Computed values

* MgPd4Cd3 (I4/mmm): DFT (r2SCAN) energy of formation -0.53 eV per atom
* Ac3BiSc2S6 (Cmc21): r2SCAN+rVV10 energy of formation -2.15 eV per atom
* Be4 Se3 Te1 (#31): r2SCAN+rVV10 energy of formation -0.79 eV per atom
* Al15 B1 Co16 (#13): DFT (r2SCAN) energy of formation -0.47 eV per atom
* F4 In1 O2 Sb1 (#14): r2SCAN+rVV10 energy of formation -2.30 eV per atom
* Au1 F30 Li1 Si4 Zn4 (#2): DFT (r2SCAN) energy of formation -2.80 eV per atom
* K4Ga2O3(O2)2 (P-1): DFT (r2SCAN) energy of formation -1.52 eV per atom
* Ba1 Lu2 Te4 (#62): HSEsol energy of formation -1.74 eV per atom
* Co6 Fe1 Ni1 Sb8 Th8 (#216): r2SCAN+rVV10 energy of formation -0.67 eV per atom
* F1 K2 Rb1 Se1 (#33): DFT (r2SCAN) energy of formation -1.94 eV per atom
* C8 Sc2 Ta4 Y2 Zr3 (#12): DFT (r2SCAN) energy of formation -0.70 eV per atom
* Fe12Sb2O21 (P2/c): r2SCAN+U energy of formation -1.65 eV per atom
* La4Si4O5N6 (P213): DFT (r2SCAN) energy of formation -2.39 eV per atom
* Na5InC12(BH4)2 (#11): r2SCAN+rVV10 energy of formation -0.17 eV per atom
* η-Ti3N2: DFT (r2SCAN) energy of formation -1.67 eV per atom
* Al1 As1 Ge2 O8 (#65): DFT (r2SCAN) energy of formation -1.99 eV per atom
* In8Ga3N11 (Cmc21): DFT (r2SCAN) energy of formation -0.23 eV per atom
* EuIn11Ge6Te35I (P1): r2SCAN+rVV10 energy of formation -0.20 eV per atom
* Li3 N1 (#176): hybrid DFT (HSE06) energy of formation -0.34 eV per atom [expt.: Li3 N1 (P6/mmm): formation enthalpy -164.6 kJ/mol (298 K)]
* In3 Mn3 O12 Sb1 Ti1 (#1): r2SCAN+U energy of formation -2.10 eV per atom
* Mo3 Sb5 Te2 (#139): r2SCAN+rVV10 energy of formation -0.16 eV per atom
* O1 Si1 Yb3 (#62): r2SCAN+rVV10 energy of formation -1.69 eV per atom
* ZrBi (P63/mmc): r2SCAN+rVV10 energy of formation -0.45 eV per atom
* N3 Sc1 Zn3 (#194): DFT (r2SCAN) energy of formation -0.65 eV per atom